Compound & Case & Functional & Remark & Bader atomic charge q(Mo) in the electronic ground state [e] & net Bader charge of the core-ionized molybdenum atom, core-hole charge included [e] \\
\hline
bare Mo(110) & surface Mo atom (bonded to H and 10 Mo; level with the adsorbate-free surface's top heavy atom; one of 2 alike) beside the adsorbed product of the step SiH4 → SiH3* + H*, coverage 0.89 per nm² & r2SCAN on r2SCAN+rVV10 geometries & the product may have lower forms & 0.07 & -0.36 \\